First-principles data

[HSE06 hybrid DFT] GaAs, tungsten in an interstitial position (Wᵢ), charge +3, spin 3/2, about Td symmetry, nucleus: As with 4 Ga at 2.44 to 2.45 Å, 8.52 Å from the atom with the most spin, mean of 12 alike (remark: the isotropic part lacks core polarization; in a test radical the isotropic part was over 25% off the all-electron value): isotropic part of the ⁷⁵As hyperfine interaction = 0.95 MHz, axial component T of the As-75 hyperfine tensor (A∥ = a_iso + 2T) = 0.22 MHz